Computed values

With PBEsol, we obtain for the cobalt copper silicide CoCuSi$_{2}$ in Pmn2$_{1}$ a density of states within about 0.2 eV of the Fermi level of 0.386 states/eV per atom.
Calculations on the cadmium lithium germanide Cd$_{2}$LiGe in F$\bar{4}$3m (under an applied pressure of 4.5 GPa) with r²SCAN yield a density of states within about 0.2 eV of the Fermi level of 0.338 states/eV per atom and a mean Fermi velocity of 10.06 10⁵ m/s.
With PBE, we obtain for the lanthanum platinum titanium sulfide La$_{2}$PtTiS$_{6}$ in Fm$\bar{3}$m a density of states within about 0.2 eV of the Fermi level of 0.372 states/eV per atom.
With r²SCAN, we obtain for TiVMoN3 in P3m1 (at 6 GPa) a density of states within about 0.2 eV of the Fermi level of 0.484 states/eV per atom.
With LDA (VWN), we obtain for triiron silicide (Fe$_{3}$Si) in Pm$\bar{3}$m a density of states within about 0.2 eV of the Fermi level of 1.146 states/eV per atom, a mean Fermi velocity of 1.849 10⁵ m/s, a spin polarisation near the Fermi level of -42.19 % and a largest spin moment on one atom of 1.936 μB. In the lab, Fe3Si (DO3, Fm-3m) shows an ordered moment of 2.23 μB (for Fe, D site, 8 nearest Fe neighbours, neutron diffraction).
Calculations on Ti2WMoSi4 in Pm (+3% biaxial strain in the (001) plane, other dimensions held) with LDA yield a density of states within about 0.2 eV of the Fermi level of 0.478 states/eV per atom, an energy relative to the unstrained cell of 34.54 meV/atom and a mean in-plane stress, positive in tension of 12.32 GPa.
With PBE, we obtain for the hafnium titanium niobium nitride Hf$_{2}$TiNbN$_{4}$ in Cmmm (under biaxial strain of -0.5% in the (001) plane) a density of states within about 0.2 eV of the Fermi level of 0.405 states/eV per atom.
With rSCAN, we obtain for Hf$_{2}$VCN$_{2}$ in Imm2 (under biaxial strain of -3% in the (010) plane) (remark: not the ground state; doubtful) a density of states within about 0.2 eV of the Fermi level of 0.467 states/eV per atom.
With LDA, we obtain for ordered W$_{0.125}$Mo$_{0.875}$ in P2/m (under biaxial strain of -2.4% in the (100) plane) a density of states within about 0.2 eV of the Fermi level of 0.638 states/eV per atom and a mean in-plane stress, positive in tension of -10.99 GPa.
Calculations on the lanthanum palladium antimonide LaPd$_{2}$Sb$_{2}$ in P4/nmm (under biaxial strain of +0.5% in the (100) plane) with PBEsol yield a density of states within about 0.2 eV of the Fermi level of 0.373 states/eV per atom, an energy relative to the unstrained cell of 0.341 meV/atom and a mean in-plane stress, positive in tension of 0.479 GPa.
Calculations on Mg$_{2}$MoN$_{2}$Br in P$\bar{6}$m2 with PBEsol (remark: doubtful) yield a density of states within about 0.2 eV of the Fermi level of 0.370 states/eV per atom.
Calculations on AlInNSb in Pmm2 with PBE yield a density of states within about 0.2 eV of the Fermi level of 0.314 states/eV per atom and a mean Fermi velocity of 7.251 10⁵ m/s.
Calculations on rock-salt hafnium carbide (-2% strain applied along the [001] axis) with PBEsol yield a density of states within about 0.2 eV of the Fermi level of 0.142 states/eV per atom, an energy relative to the unstrained cell of 8.173 meV/atom and a uniaxial stress, positive in tension of -11.10 GPa.
Calculations on PdIr in R-3m with revPBE yield a density of states within about 0.2 eV of the Fermi level of 1.213 states/eV per atom and a mean Fermi velocity of 4.090 10⁵ m/s.
With LDA, we obtain for the tantalum germanide TaGe in P6$_{3}$/mmc a density of states within about 0.2 eV of the Fermi level of 0.849 states/eV per atom and a mean Fermi velocity of 4.042 10⁵ m/s.
Calculations on L12 Fe$_{3}$Ga in Pm$\bar{3}$m (+3% strain applied along the [001] axis) with PBEsol (remark: doubtful) yield a density of states within about 0.2 eV of the Fermi level of 0.451 states/eV per atom and a spin polarisation near the Fermi level of -32.82 %.
With LDA, we obtain for the hafnium tantalum carbide HfTaC$_{2}$ in P4/mmm a density of states within about 0.2 eV of the Fermi level of 0.274 states/eV per atom and a mean Fermi velocity of 7.880 10⁵ m/s.
Calculations on V4N in Pm-3m with PBE yield a density of states within about 0.2 eV of the Fermi level of 1.234 states/eV per atom.
With PBEsol, we obtain for ordered Hf$_{0.25}$Zr$_{0.75}$C in C2/m (under biaxial strain of +1.5% in the (010) plane) (remark: doubtful: the k-mesh, or the interpolation on it, may be too coarse) a density of states within about 0.2 eV of the Fermi level of 0.153 states/eV per atom.
With r2SCAN+D3(BJ)-ATM, we obtain for beta-Nb2N in P-31m a density of states within about 0.2 eV of the Fermi level of 0.365 states/eV per atom.
Calculations on rock-salt indium arsenide with SCAN yield a density of states within about 0.2 eV of the Fermi level of 0.538 states/eV per atom and a mean Fermi velocity of 8.540 10⁵ m/s.
Calculations on the scandium ruthenium nickel carbide Sc$_{2}$Ru$_{3}$Ni$_{3}$C$_{2}$ in P$\bar{4}$m2 (+2% biaxial strain in (001), no Poisson relaxation) with r²SCAN yield a density of states within about 0.2 eV of the Fermi level of 0.644 states/eV per atom, an energy relative to the unstrained cell of 15.34 meV/atom and a mean in-plane stress, positive in tension of 9.397 GPa.
Calculations on the strontium gallium vanadium oxide Sr$_{2}$GaVO$_{6}$ in P4/mmm with PBEsol yield a density of states within about 0.2 eV of the Fermi level of 0.093 states/eV per atom.
With r²SCAN, we obtain for Al3NSb2 in P3m1 a density of states within about 0.2 eV of the Fermi level of 0.164 states/eV per atom.